transition-state theory on optB88-vdW//r²SCAN+rVV10 gives the reaction O-H* + SiMe2Cl2 → O-SiMe2Cl* + HCl (SiMe2Cl2 = dichlorodimethylsilane) on amorphous SiO2 with 4.1 OH per nm² (1.45 nm² cell, gas at 10 Pa) (remark: r2SCAN+rVV10 missed its lab check on sticking probabilities; one patch of a glass that a learned potential made; the adsorbed and transition states count from slightly different forms of the surface; the reference surface relaxed to a lower form; the slab has a lower form) a log10 of the net rate per site in s⁻¹ at 150 °C, ignoring competing reactions of -3.7, a log10 of the net rate per site in s⁻¹ at 250 °C, ignoring competing reactions of -3.1, a log10 of the net rate per site in s⁻¹ at 350 °C, ignoring competing reactions of -2.8 and a log10 of the net rate per site in s⁻¹ at 450 °C, ignoring competing reactions of -2.5. transition-state theory on HSE06-D3(BJ)//r²SCAN+rVV10 gives the reaction HfCpCl3 → Hf(C5H5)Cl2* + Cl* (HfCpCl3 = trichloro(cyclopentadienyl)hafnium) on amorphous HfO2 surface with an OH density of 6.7 nm⁻² (lateral cell area 1.19 nm², under 10 Pa of gas) (remark: r2SCAN+rVV10 missed its lab check on sticking probabilities; one patch of a glass that a learned potential made; the product can fall back, so it assumes a further step that takes 1 s) a log10 of the net rate per site in s⁻¹ at 150 °C, ignoring competing reactions of -2.7, a log10 of the net rate per site in s⁻¹ at 250 °C, ignoring competing reactions of -2.3, a log10 of the net rate per site in s⁻¹ at 350 °C, ignoring competing reactions of -2.0 and a log10 of the net rate per site in s⁻¹ at 450 °C, ignoring competing reactions of -1.7. transition-state theory on r²SCAN+rVV10 gives the reaction Ta(NMe2)5 → C10H29N5Ta* + H* (by C-H scission; Ta(NMe2)5 = pentakis(dimethylamido)tantalum) at a full inhibitor layer of (dimethylamino)trimethylsilane (bound by SiMe3(NMe2) → SiC5H14N* + ½ H2; 1.9 per nm²) on pristine Ru(0001) (lateral cell area 1.57 nm², under 10 Pa of gas) (remark: not checked against measurements; an unconfirmed saddle; assumes that the H is carried off; the inhibitors move aside, over an unknown barrier; with estimated vibrations) a log10 of the net rate per site in s⁻¹ at 150 °C, ignoring competing reactions of -4.6, a log10 of the net rate per site in s⁻¹ at 250 °C, ignoring competing reactions of -4.8 and a log10 of the net rate per site in s⁻¹ at 350 °C, ignoring competing reactions of -4.9. transition-state theory on rev-vdW-DF2//r²SCAN+rVV10 predicts that the reaction [C2H3O2]* + Hf(NEtMe)4 → NEtMe* + [C2H3O2]Hf(NEtMe)3* (Hf(NEtMe)4 = tetrakis(ethylmethylamido)hafnium) at a full inhibitor layer of acetic acid (bound by AcOH → C2H3O2* + ½ H2; 6.7 per nm²), less one molecule per cell, on pristine Cu(111) (lateral cell area 1.48 nm², under 10 Pa of gas) (remark: not checked against measurements; a product has no bond to the surface, and might desorb; an unconfirmed saddle; with estimated vibrations) has a log10 of the net rate per site in s⁻¹ at 150 °C, ignoring competing reactions of -18.6, a log10 of the net rate per site in s⁻¹ at 250 °C, ignoring competing reactions of -15.9 and a log10 of the net rate per site in s⁻¹ at 350 °C, ignoring competing reactions of -14.0.